Computed values

formula	case	theory	remark	result
interstitial F in amorphous Ga-Zn oxide (Ga:Zn = 2:1)	at a site where it rests at charge -1 as a fluoride ion, with F bonded to Ga at 1.89 Å, Zn at 2.16 Å, Fermi level at the conduction band minimum, against ½F2	DD-PBE0	a learned potential made the glass; not checked against measurements; one site in one model	formation energy in charge state -1 -3.91 eV
interstitial Si near the interface of SiO2 on Si(001) (model 3)	0.2 Å into the amorphous SiO2 from interface 1, bonded to 2 O + 2 Si at charge +2, bonded to 1 O + 2 Si at charge 0, Fermi level at the VBM of Si, against Si	HISS	one site in one model; the defect moves or rebonds away from this site; its depth differs with its charge; not checked against measurements	defect formation energy in charge state +1 2.02 eV